DFT results

r2SCAN gives MgMnSnS4 (Imma) a logarithmic volume derivative of the magnetic moment of 0.20 and an incompressibility K of 66.7 GPa.

r2SCAN gives Sr2MgIr2 (C2/c) a logarithmic volume derivative of the magnetic moment of 3.02 and an incompressibility K of 60.2 GPa.

r2SCAN gives V3Fe4Al (Pmmm) a logarithmic volume derivative of the magnetic moment of 2.87 and an incompressibility K of 88.6 GPa.

r2SCAN predicts that BaFe2GeN2 (P21/m) has a logarithmic volume derivative of the magnetic moment of 1.99 and an incompressibility K of 39.7 GPa.

r2SCAN gives LaY2Co9 (R-3m) a logarithmic volume derivative of the magnetic moment of 0.89 and an incompressibility K of 115 GPa.

r2SCAN predicts that ScCo6Zn6 (Immm) has a logarithmic volume derivative of the magnetic moment of 0.65 and an incompressibility K of 133 GPa.

r2SCAN predicts that LaFeRuSi2 (I-4m2) has a logarithmic volume derivative of the magnetic moment of 0.88 and an incompressibility K of 116 GPa.

r2SCAN gives NbVPd6 (P4/mmm) a logarithmic volume derivative of the magnetic moment of 0.63 and an incompressibility K of 191 GPa.